Computed values

Compound, Space group, Case, Method, Remark, top zone-centre optical mode [cm^-1]
Zr₃N, R3̄c, -, PET-OMAD-S (machine-learned potential), without LO-TO splitting, 517
Fe2SbBr, R-3m, -, PET-OMat-S (machine-learned potential), without LO-TO splitting, 246
ZrS2, -, "sheet, +2.4% uniaxial strain in its plane, at right angles to a shortest lattice vector", LDA, without LO-TO splitting, 343
CaBeS₄, P2₁/c, -, PET-MAD-S 1.6 (machine-learned potential), without LO-TO splitting, 460
KYF4, R-3m, -, PET-MAD-S 1.6 (machine-learned potential), without LO-TO splitting, 453
Bi₂O₂Se, I4/mmm, -, SevenNet-0 (machine-learned potential), without LO-TO splitting, 396
Zn2SSe, P3m1, "+3% biaxial strain in the (0001) plane, other dimensions held", PBEsol, without LO-TO splitting, 283
CdCl2-type CoCl2, R-3m, "-2.25% biaxial strain in the (0001) plane, other dimensions held", rev-vdW-DF2, without LO-TO splitting, 265
MgGa₂GeN₄, Pmm2, -2% (001) biaxial strain, PBEsol, without LO-TO splitting, 768
NiAs-type TiSb, -, -, PBEsol, without LO-TO splitting, 248
AuScSe₂, P3m1, -, PET-OMAD-S (machine-learned potential), without LO-TO splitting, 285
ScCu₂, I4/mmm, -1.6% (001) biaxial strain, PBE, without LO-TO splitting, 249
α-Ti, P6₃/mmc, +0.8% (0001) biaxial strain, PET-MAD-S 1.6 (machine-learned potential), without LO-TO splitting, 193
Ca3BiCl3, Pm-3m, -, PET-OMat-S+D3(BJ) (machine-learned potential), without LO-TO splitting, 253
CaZn₃O₄, C2/m, -, LDA, without LO-TO splitting, 540
BAs, -, 2D sheet, r2SCAN, without LO-TO splitting, 836